DFT results

SnSiC2 (space group P3m1), +3% uniaxial strain along [1-100] by DFT-PBEsol -> volume 13.3 Å³/atom
MoSeTe (space group P$\bar{3}$m1, trigonal), biaxially strained by -1.2% in the (0001) plane by DFT (LDA) -> calculated smallest direct gap 1.320 eV
MgCaZnO3 (space group P3m1) by DFT-PBEsol -> volume 13.6 Å³/atom
Li$_{2}$SrFe$_{2}$ (space group P6$_{3}$/mmc, hexagonal) by DFT-PBE -> net moment 0.96 μB/atom
ordered Sc$_{0.5}$Al$_{0.5}$N (space group P4/mmm, tetragonal), biaxially strained by -1% in the (001) plane by r2SCAN0 -> calculated band gap 2.87 eV
Li$_{2}$SbPO$_{6}$ (space group R$\bar{3}$, rhombohedral) by DFT-PBEsol -> elastic Debye temperature 781.5 K
Pb$_{2}$SbI (space group P4/mmm, tetragonal) by DFT-PBE (remark: without LO-TO splitting) -> top optical phonon 99 cm-1
Ge$_{2}$InGaTe$_{5}$ (space group P3m1, trigonal) by DFT-PBEsol -> density of states within about 0.2 eV of the Fermi level 0.321 states/eV per atom